{"compound": "reduced-density amorphous InGaZnO4 (ρ = 5.24 g cm⁻³)", "system": "H atom (neighbours Zn at 1.69 Å (which has 4 O), In at 2.18 Å (5 O); nearest O at 2.27 and 2.44 Å) with the most spin in its sphere at interstitial H (charge 0; as H on metal; nearest metals Zn at 1.7 Å, In at 2.2 Å, Zn at 2.5 Å, Ga at 2.8 Å and In at 3.1 Å)", "method": "HSE06 on r²SCAN geometries", "remark": "a learned potential made the glass; the structure isn't a minimum in HSE06; this form is never the stable one in HSE06", "¹H isotropic hyperfine coupling constant [MHz]": 816, "smallest-magnitude principal value of the ¹H hyperfine tensor [MHz]": 812, "¹H A-tensor principal value (middle by absolute value) [MHz]": 817, "largest-magnitude principal value of the ¹H hyperfine tensor [MHz]": 819}